| compound | symmetry | case | functional | remark | result |
|---|---|---|---|---|---|
| orthorhombic titanium disilicide | Cmcm | Hf in solid solution, chemical potentials bounded by the elemental phases or spontaneous vacancy formation, competing compounds not considered | RPBE on r2SCAN geometries | the same calculation in r2SCAN missed its lab check | equilibrium activation energy for diffusion by the Ti vacancy mechanism, relative to its most stable site (Ti-rich limit) 7.50 eV; activation energy for Ti-vacancy-mediated diffusion at equilibrium under Si-rich conditions, referenced to the most stable site 6.12 eV |
| TiB2 | P6/mmm | dissolved Fe, rich limits set by the pure elements or spontaneous vacancies, ignoring other compounds | DFT (r2SCAN) | this method missed its lab check; may not be converged with the cell's size; this route is in doubt | equilibrium activation energy for diffusion by the Ti vacancy mechanism, relative to its most stable site (Ti-rich limit) 10.54 eV; activation energy for Ti-vacancy-mediated diffusion at equilibrium under B-rich conditions, referenced to the most stable site 7.04 eV |
| hexagonal pentatitanium trisilicide | P63/mcm | Mg in solid solution, chemical potentials bounded by the elemental phases or spontaneous vacancy formation, competing compounds not considered | optB86b-vdW on r2SCAN geometries | the same calculation in r2SCAN missed its lab check; this route is in doubt | equilibrium activation energy for diffusion by the Ti vacancy mechanism, relative to its most stable site (Ti-rich limit) 5.42 eV; activation energy for Ti-vacancy-mediated diffusion at equilibrium under Si-rich conditions, referenced to the most stable site 4.18 eV |